Simulation summary

## hydroxylated (101) surface of α-cristobalite SiO2, 4.9 OH nm⁻², all single silanols, reaction Mo(CO)6 → Mo(CO)5* + CO (neutral ligand's displacement), 1.63 nm² cell
r²SCAN+rVV10 results
remark: not checked against measurements
activation barrier (from the adsorbed state): 1.32 eV
transition-state energy (relative to the separated reactants): 0.76 eV
reverse barrier (from the adsorbed products): 0.51 eV
overall barrier (largest rise from any state to a later one, desorption included): 1.32 eV

## H-terminated Si(001)-(2×1) under +3.0% in-plane strain, reaction H* + H* → H2(g) (recombinative desorption; both atoms leave one Si atom) with both atoms from the first of two neighbouring top atoms that aren't dimerised (SiH-H and SiH-H), 2.51 nm² cell
HSE06-D3(BJ)//r²SCAN+rVV10 results
remark: r2SCAN+rVV10 missed its lab check on barriers; the saddle may be that of another motion
activation barrier: 1.90 eV
reverse barrier (from the adsorbed products): 0.05 eV